With rev-vdW-DF2//r²SCAN+rVV10, we obtain for the reaction toluidine → C7H8N* + H* (by C-H scission; toluidine = p-toluidine) on clean Ru(0001) surface (slab cell with a surface area of 1.01 nm²) (remark: not checked against measurements) a reaction energy to the adsorbed products, relative to the separated reactants of -3.10 eV.

Calculations on the reaction MoCl5 → MoCl4* + Cl* at a full inhibitor layer of trimethoxy(phenyl)silane (bound by SiPh(OMe)3 → SiC9H13O3* + ½ H2; 1.3 per nm²) on clean Mo(110) surface (slab cell with a surface area of 1.54 nm²) with optB88-vdW//r²SCAN+rVV10 (remark: not checked against measurements; other bonds change too) yield a reaction energy to the adsorbed products, relative to the separated reactants of -5.89 eV.